First-principles data

Compound; Case; Functional; Remark; E_b (positive if bound) relative to an isolated OH radical at fixed charge 0 [eV]
In dangling bond (backed by two As and one O) with added OH near the interface of Al2O3 on In-terminated InAs(001); 0.5 Å from interface 2 on the InAs side, bottom cation-terminated InAs(001) surface in contact with Al2O3; DFT (r2SCAN); "one site in one model; the site was built around H, so may be tight; a lower structure may be missing; the passivant also bonds to other atoms; not checked against measurements"; 4.05